Simulation summary

LAK run on Mg₄Zn₃O₇ in R3, no. 146, neutral missing Zn atom, relative to the pure elements, supercell of 28 atoms (remark: doubtful: it includes the strain energy of another functional's geometry) finished: energy of formation = 5.03 eV
PET-OMat-S (machine-learned potential) run on Ca₅Ag in C2/m, no. 12, neutral missing Ca atom (10-fold site), silver-rich, 36 atoms/cell finished: energy of formation = 0.81 eV
HSE06 run on VMo₈ in I4/mmm, no. 139, neutral missing Mo atom (next to 8 Mo), molybdenum-rich, 27 atoms/cell (remark: doubtful: it includes the strain energy of another functional's geometry) finished: energy of formation = 4.00 eV
PBEsol run on NaBaHgSb in F4̄3m, no. 216, neutral missing Ba atom, relative to the pure elements, supercell of 32 atoms (remark: doubtful: two programs disagree under PBEsol) finished: energy of formation = 2.77 eV
r²SCAN+rVV10 run on Ga₃B₂As₅ in Imm2, no. 44, neutral missing As atom (next to 1 B), relative to the pure elements, supercell of 50 atoms (remark: doubtful: it includes the strain energy of another functional's geometry) finished: energy of formation = 3.03 eV
PBEsol run on Ba₂MgSeO₆ in Fm3̄m, no. 225, neutral missing Mg atom, relative to the pure elements, supercell of 40 atoms (remark: doubtful) finished: energy of formation = 6.49 eV
SOGGA run on Ba₆PtS₅ in C2/m, no. 12, neutral Ba self-interstitial, relative to the pure elements, supercell of 36 atoms (remark: doubtful: it includes the strain energy of another functional's geometry) finished: energy of formation = 1.96 eV
PBEsol run on Pt5In in C2/m, neutral Pt vacancy (site 3 of 3), 36-atom cell, In-rich finished: energy of formation = 0.26 eV
r²SCAN+D3(BJ)-ATM run on Cd₄AsSe₂I in I4̄2m, no. 121, neutral antisite I on the As sublattice, relative to the pure elements, supercell of 32 atoms (remark: doubtful: it includes the strain energy of another functional's geometry) finished: energy of formation = 1.40 eV
r²SCAN+SOC run on WMoGeSi₃ in P4/mmm, no. 123, neutral missing Si atom (next to 1 Mo, 5 Si and 4 W), relative to the pure elements, supercell of 48 atoms (remark: doubtful: it includes the strain energy of another functional's geometry) finished: energy of formation = 2.74 eV
r²SCAN run on Li₂PdTeO₆ in R3, no. 146, neutral missing O atom (site 1 of 2), relative to the pure elements, supercell of 40 atoms finished: energy of formation = 2.48 eV
GAM run on FeCo₂ in R3m, no. 160, neutral missing Co atom (6-fold site), iron-rich, 24 atoms/cell (remark: doubtful: it includes the strain energy of another functional's geometry) finished: energy of formation = 0.31 eV
PBEsol run on Li₂ThTl₂S₄ in C2/m, no. 12, neutral missing Tl atom, relative to the pure elements, supercell of 36 atoms finished: energy of formation = 1.68 eV
r²SCAN+rVV10 run on Cd₂Zn₂S₃Se in Amm2, no. 38, neutral missing Se atom, relative to the pure elements, supercell of 32 atoms finished: energy of formation = 2.76 eV
r²SCAN+SOC run on Mo₅RuIrAl in Pmm2, no. 25, neutral antisite Mo on the Ru sublattice, relative to the pure elements, supercell of 32 atoms (remark: doubtful: it includes the strain energy of another functional's geometry) finished: energy of formation = 0.01 eV
PBEsol run on Al₄P₃As in Pmm2, no. 25, neutral missing Al atom (next to 4 P), relative to the pure elements, supercell of 32 atoms (remark: doubtful) finished: energy of formation = 5.15 eV